First-principles data

Q: What does r²SCAN+rVV10 give for ferroelectric orthorhombic (Pca2_1) HfO2(001) sandwiched between NiSi2(110) electrodes under short-circuit conditions (8 cation planes thick, fluorite-type NiSi2 strained to fit the film, abrupt single-domain model, polarization counted from cubic fluorite, polarized from bottom to top, with one O moved from the film's outermost layer into the electrode at the bottom interface, one per 79 Å², neutral cell) (remark: not checked against measurements)?
A: The distance from the emptied site to the nearest Si (after relaxation) is 1.44 Å, the distance from the emptied site to the nearest O (after relaxation) is 2.66 Å, the distance from the emptied site to the nearest Ni (after relaxation) is 2.99 Å, the distance from the emptied site to the nearest Hf (after relaxation) is 2.15 Å, the distance from the moved O to the nearest Si (after relaxation) is 1.65 Å and the distance from the moved O to the nearest Ni (after relaxation) is 1.89 Å.